{"compound": "ZB InP", "system": "interstitial P (P_i), net spin 0 μB at charge +1 and 1 μB at charge 0", "method": "HISS", "remark": "a lower electronic state was found; one vibration describes it poorly; from an extrapolated curve; such barriers missed their lab check, and real ones can be far lower", "Eb,n (classical, CC diagram, q = +1 before capture) [eV]": 0.18, "Marcus-theory energy barrier to electron capture, initial charge +1 [eV]": 0.03}
{"compound": "clean RuAl(110) surface", "system": "recoil ejection of Ru from the surface, kick along the outward normal to the Ru atom, which has 4 Ru-Ru and 6 Ru-Al bonds to the surface and is outermost, 1.00 nm² cell at 0 K, one trajectory after a recoil of 7.863 eV", "method": "r2SCAN molecular dynamics", "ΔE_pot(t = 153.13 fs) [eV]": 7.08, "ΔE_pot(t = 203.77 fs) [eV]": 7.10}
{"compound": "loss of one Cl atom from adsorbed RhCl(PF3)2 to the Rh(111) surface, leaving Rh(PF3)2* and Cl*, at an oxygen precoverage of 5.1 atoms per nm²", "system": "1.57 nm² cell", "method": "optB88-vdW//rev-vdW-DF2", "remark": "the same calculation in rev-vdW-DF2 missed its lab check on clean surfaces' barriers; the barrier may be too high, as the path starts above the reactants' lowest state", "activation energy (Ea) relative to the adsorbed reactant state [eV]": 0.45, "ETS − E(gas-phase reactant) [eV]": -2.33, "difference in gas-referenced transition-state energy between the covered and clean surfaces (covered − clean) [eV]": 1.01}
{"compound": "aqueous conversion of [Ce(C2H3O2)3(H2O)4] (distorted tricapped trigonal prismatic, doublet, ligand bound by 5 carboxyl O) to [Ce(C2H3O2)3(H2O)5] (capped square antiprismatic, doublet, ligand bound by 4 carboxyl O)", "system": "balanced by liquid water; ligand, in any protonation state: acetate", "method": "ωB97M-V/SMD//B3LYP-D4 with no outer waters", "remark": "not checked against measurements", "standard Gibbs energy difference (products − reactants) at 25 °C [kJ mol⁻¹]": 10.4}